Calculated properties

second saddle point on the path by which water cleaves the Si–Ge bond of the SiGe model compound SiH(GeH3)F-GeH3 in aqueous solution, 3 further explicit waters, in pure water, associative path; at this point: Si-Ge breaks by ωB97M-V/SMD//B3LYP-D4 => Wiberg bond order (WBO) of the silicon–germanium bond to the leaving group 0.14, charge of the central Si in Knizia's intrinsic atomic orbital scheme 1.27 e, partial charge on the leaving germanium from intrinsic atomic orbital analysis -0.37 e
second transition state in the aqueous oxidation of the Si-Ge bond of Si(OSiH3)2(GeH3)-GeH3 (a cluster model of SiGe under its native oxide) by HO2⁻, 3 further explicit waters, etchant at 1 mol/L, multistep oxidation; at this point: Ge-O forms, Si-Ge breaks and O-O breaks by ωB97M-V/SMD//B3LYP-D4 => Wiberg bond order (WBO) of the silicon–germanium bond to the leaving group 0.61, charge of the central Si in Knizia's intrinsic atomic orbital scheme 1.30 e, partial charge on the leaving germanium from intrinsic atomic orbital analysis 0.06 e
the second intermediate in the aqueous cleavage of the Si-Ge bond of Si(GeH3)3-GeH3 (a cluster model of SiGe) by HF2⁻, 3 further explicit waters, etchant at 1 mol/L, associative path; at this point: with the bond broken and a new group on the center by ωB97M-V/SMD//B3LYP-D4 => Wiberg bond order (WBO) of the silicon–germanium bond to the leaving group 0.06, charge of the central Si in Knizia's intrinsic atomic orbital scheme 0.62 e, partial charge on the leaving germanium from intrinsic atomic orbital analysis -0.31 e, bond order (Wiberg) of the new Si–F linkage 0.53
first TS in the Si-Ge bond-breaking reaction of OH⁻(aq) with the SiGe model cluster Si(GeH3)3-GeH3, 3 further explicit waters, etchant at 1 mol/L, associative path; at this point: Si-O forms by ωB97M-V/SMD//B3LYP-D4 => Wiberg bond order (WBO) of the silicon–germanium bond to the leaving group 0.85, charge of the central Si in Knizia's intrinsic atomic orbital scheme 0.18 e, partial charge on the leaving germanium from intrinsic atomic orbital analysis 0.09 e, Si-O Wiberg bond order (forming bond) 0.17